Simulation summary

When ordered Ga₀.₇₅Al₀.₂₅P₀.₇₅Sb₀.₂₅ (No. 160) is calculated with GFN1-xTB (tight binding), the volume is 23.4 Å^3/atom.
When MoPbO4 (P213) is calculated with PET-OMAD-S (machine-learned potential), the maximum phonon frequency at Γ (simulation cell) is 905.1 cm⁻¹.
We ran PBEsol on MgZr (P-3m1) (remark: doubtful) and found that its mean Fermi velocity ⟨vF⟩ is 3.109 10⁵ m/s.
When ordered Ba₀.₅Sr₀.₅LaAu₄ (No. 71) is calculated with PET-OMat-S (machine-learned potential), the arithmetic mean of the Voigt and Reuss shear moduli is 12.72 GPa, the E_VRH is 35.32 GPa, the maximum phonon frequency at Γ (simulation cell) is 126.6 cm⁻¹, the energy of mixing ΔE_mix (reference states: BaLaAu₄ and SrLaAu₄, both in space group P6/mmm) is 3.110 meV atom⁻¹, the Poisson's ratio (Voigt–Reuss–Hill average) is 0.389 and the isotropic aggregate VP is 2.538 km/s.
When Mn5Sn (Cmmm) (on the lattice of Mn5Ge) is calculated with LDA, the density of states within about 0.2 eV of the Fermi energy is 1.012 states/eV per atom, the spin polarization near the Fermi level is 8.38 % and the largest local magnetic moment (spin contribution) is 2.496 Bohr magnetons.
When CsHgInBr₆ (No. 149) is calculated with PBEsol+D3(BJ), the calculated minimum direct band gap is 2.186 eV.
When CaHSCl (No. 186) (on the lattice of SrHSCl) is calculated with HSE06+BSE, the lowest direct exciton binding energy is 1.229 eV, the lowest dipole-allowed exciton energy is 4.400 eV and the refractive index at 589 nm including excitonic effects is 1.888.
When BaZrN2O8 (P-3m1) is calculated with HSE06, the volume is 13.5 Å^3/atom.